## Al on the Cu site at the metastable symmetric Σ5 [001] tilt boundary with (310) boundary plane in θ-CuAl<sub>2</sub>, replacing Cu at a distance of 3.0 Å from the grain-boundary plane, 0.91 nm² per antisite atom
DFT-r2SCAN results
remark: not checked against measurements
segregation energy from a substitutional site in bulk CuAl2 (negative if bound): -0.04 eV